First-principles data

Crystal & Symmetry & Case & Method & Remark & Substitutional energy [eV] \\
\hline
ordered Hf$_{0.25}$Zr$_{0.5}$Ti$_{0.25}$O$_2$ & Fmm2 & substitutional chlorine on the oxygen site (Cl$_{\mathrm{O}}$) (4-fold site), 1 of 16 replaced & PBEsol & doubtful: it relaxed to a cell whose proportions differ from the given one's by over 8% & 4.19 \\
ordered PbZr$_{0.5}$Ti$_{0.5}$O$_3$ & P4mm & substitutional copper on the lead site (Cu$_{\mathrm{Pb}}$) (site 2 of 2), 1 of 6 replaced & PBE+rVV10L & doubtful: it includes the strain energy of another functional's geometry & 2.39 \\